Crystal	Space group	Functional	Free-carrier plasma frequency [eV]	r.m.s. Fermi speed [×10⁵ m/s]	ρλ [×10⁻¹⁶ Ω m²]	ωp,min [eV]	Maximum Drude plasma frequency [eV]	ρ0λ along the best axis [×10⁻¹⁶ Ω m²]
tetragonal Al2MgPd9	P4/mmm	r2SCAN meta-GGA	4.81	3.99	10.0	4.45	4.98	9.64